First-principles data

compound  space group  system  theory  remark  result  experiment
WCrPd4  P4/mmm  on the lattice of WMoPd4  WC  -  near-Fermi-level density of states (DOS, window half-width ≈ 0.2 eV) 0.998 states/eV per atom  -
Al4CuMn  P4/mmm, #123  -  r2SCAN  -  near-Fermi-level density of states (DOS, window half-width ≈ 0.2 eV) 0.231 states/eV per atom  -
Ni2SbSn  P-6m2, #187  -  PBEsol  -  near-Fermi-level density of states (DOS, window half-width ≈ 0.2 eV) 0.491 states/eV per atom; avg. Fermi velocity vF 6.571 10⁵ m/s  -
AsGeLa4Te2  P2/m, #10  (010) biaxial strain, ε = +0.5%  r2SCAN  -  near-Fermi-level density of states (DOS, window half-width ≈ 0.2 eV) 0.330 states/eV per atom; energy relative to the unstrained structure 0.589 meV/atom; direction-averaged in-plane stress σip (positive for tension) 0.563 GPa  -
InMg5Ni  P4/mmm, #123  (001) biaxial strain, ε = -0.75%  LDA  -  near-Fermi-level density of states (DOS, window half-width ≈ 0.2 eV) 0.399 states/eV per atom  -
fcc elemental iron  -  -  MS-B86bl  -  near-Fermi-level density of states (DOS, window half-width ≈ 0.2 eV) 1.032 states/eV per atom; avg. Fermi velocity vF 3.483 10⁵ m/s; spin polarisation near the Fermi level -71.37 %; highest spin magnetic moment among all atomic sites 2.709 μ_B  ordered moment = 0.7 μB (γ, for Fe, neutron diffraction)
hcp hafnium metal  -  -  PBEsol  -  near-Fermi-level density of states (DOS, window half-width ≈ 0.2 eV) 0.821 states/eV per atom; avg. Fermi velocity vF 3.507 10⁵ m/s  -
In3Se4  R-3m  -3.6% uniaxial strain along [1-100]  r2SCAN+D3(BJ)  -  near-Fermi-level density of states (DOS, window half-width ≈ 0.2 eV) 0.157 states/eV per atom; energy relative to the unstrained structure 8.777 meV/atom; uniaxial normal stress (compression negative) -3.018 GPa  -
In7Te  Fm-3m, #225  uniaxial strain ∥ [111]: -0.8%  HSE06  doubtful  near-Fermi-level density of states (DOS, window half-width ≈ 0.2 eV) 0.393 states/eV per atom  -
Al3C4Mo  R-3m, #166  -  vdW-DF-cx  -  near-Fermi-level density of states (DOS, window half-width ≈ 0.2 eV) 0.401 states/eV per atom  -
CaMg6Pr  P-6m2, #187  -  PBEsol  doubtful  near-Fermi-level density of states (DOS, window half-width ≈ 0.2 eV) 2.047 states/eV per atom  -
Co5PtTiW  Pmm2, #25  -  LDA  -  near-Fermi-level density of states (DOS, window half-width ≈ 0.2 eV) 0.923 states/eV per atom  -
KMnOSe  P4/nmm, #129  -  BEEF-vdW  not the ground state  near-Fermi-level density of states (DOS, window half-width ≈ 0.2 eV) 0.626 states/eV per atom; spin polarisation near the Fermi level 98.88 %; highest spin magnetic moment among all atomic sites 4.022 μ_B  -
Pt4RuZn  P4/mmm, #123  -  r2SCAN  -  near-Fermi-level density of states (DOS, window half-width ≈ 0.2 eV) 0.778 states/eV per atom  -
inverse Heusler CoFe2Si  -  -  HSE12s  doubtful: the cells may be in different spin or electronic states, so their differences needn't come from the stated change  near-Fermi-level density of states (DOS, window half-width ≈ 0.2 eV) 0.812 states/eV per atom; spin polarisation near the Fermi level -72.92 %; highest spin magnetic moment among all atomic sites 3.138 μ_B  -
AsCuZn  P6_3mc, #186  (11-20) biaxial strain, ε = -3%  r2SCAN  -  near-Fermi-level density of states (DOS, window half-width ≈ 0.2 eV) 0.048 states/eV per atom; energy relative to the unstrained structure 14.92 meV/atom; direction-averaged in-plane stress σip (positive for tension) -4.654 GPa  -
AuNi3Sn3  Cm, #8  -  HSE06  -  near-Fermi-level density of states (DOS, window half-width ≈ 0.2 eV) 0.316 states/eV per atom  -
Bi2FeScO6  P4/mmm  -  SCAN  doubtful  near-Fermi-level density of states (DOS, window half-width ≈ 0.2 eV) 0.522 states/eV per atom; highest spin magnetic moment among all atomic sites 1.888 μ_B  -
CuMnSc2Si4  Amm2, #38  +2.4% equibiaxial strain in (001), other strain components zero  r2SCAN  -  near-Fermi-level density of states (DOS, window half-width ≈ 0.2 eV) 0.453 states/eV per atom; energy relative to the unstrained structure 17.93 meV/atom; direction-averaged in-plane stress σip (positive for tension) 8.003 GPa  -
Au3BiInSn3  Pmmm, #47  -  r2SCAN  -  near-Fermi-level density of states (DOS, window half-width ≈ 0.2 eV) 0.422 states/eV per atom  -
Ag2BaPd  Cmcm, #63  (100) biaxial strain, ε = +0.8%  r2SCAN  -  near-Fermi-level density of states (DOS, window half-width ≈ 0.2 eV) 0.351 states/eV per atom; energy relative to the unstrained structure 0.383 meV/atom; direction-averaged in-plane stress σip (positive for tension) 0.449 GPa  -
ordered Mg0.875Zn0.125  P-6m2, #187  uniaxial strain ∥ [1-100]: -1%  BEEF-vdW  doubtful  near-Fermi-level density of states (DOS, window half-width ≈ 0.2 eV) 0.348 states/eV per atom  -
Ru2B3  P63/mmc  +2% biaxial strain in the (11-20) plane, other dimensions held  r2SCAN  -  near-Fermi-level density of states (DOS, window half-width ≈ 0.2 eV) 0.208 states/eV per atom; energy relative to the unstrained structure 18.32 meV/atom; direction-averaged in-plane stress σip (positive for tension) 15.13 GPa  -
GeHg3S2Se2  Cmmm, #65  -  r2SCAN  -  near-Fermi-level density of states (DOS, window half-width ≈ 0.2 eV) 0.232 states/eV per atom  -
NbS3Te3Ti2  P3m1, #156  -  r2SCAN+D3(BJ)  doubtful  near-Fermi-level density of states (DOS, window half-width ≈ 0.2 eV) 0.603 states/eV per atom  -
Pd2PtV3  P4/mmm, #123  -  LDA  -  near-Fermi-level density of states (DOS, window half-width ≈ 0.2 eV) 0.882 states/eV per atom  -
CoFe5Rh2  I4/mmm, #139  -2.25% equibiaxial strain in (001), other strain components zero  HSE06  -  near-Fermi-level density of states (DOS, window half-width ≈ 0.2 eV) 0.143 states/eV per atom; spin polarisation near the Fermi level 13.74 %; highest spin magnetic moment among all atomic sites 3.376 μ_B; energy relative to the unstrained structure 17.80 meV/atom; direction-averaged in-plane stress σip (positive for tension) -10.41 GPa  -
Mg2TiZn  P4/mmm, #123  -  TM  -  near-Fermi-level density of states (DOS, window half-width ≈ 0.2 eV) 0.817 states/eV per atom; avg. Fermi velocity vF 3.300 10⁵ m/s  -
N4TaZr4  I4/m, #87  (001) biaxial strain, ε = +1%  PBEsol  -  near-Fermi-level density of states (DOS, window half-width ≈ 0.2 eV) 0.333 states/eV per atom; energy relative to the unstrained structure 4.532 meV/atom; direction-averaged in-plane stress σip (positive for tension) 5.751 GPa  -
Cd8Ni  I4/mmm, #139  -  PBEsol  -  near-Fermi-level density of states (DOS, window half-width ≈ 0.2 eV) 0.395 states/eV per atom  -
ordered Mg0.25Cd0.75Se  C2/m, #12  -  vdW-DF  -  near-Fermi-level density of states (DOS, window half-width ≈ 0.2 eV) 0.061 states/eV per atom  -
anti-ThCr2Si2-type BiGd2O2  -  (001) biaxial strain, ε = -1%  HSE12s  -  near-Fermi-level density of states (DOS, window half-width ≈ 0.2 eV) 0.105 states/eV per atom; spin polarisation near the Fermi level -1.61 %; highest spin magnetic moment among all atomic sites 6.953 μ_B; energy relative to the unstrained structure 2.381 meV/atom; direction-averaged in-plane stress σip (positive for tension) -1.885 GPa  -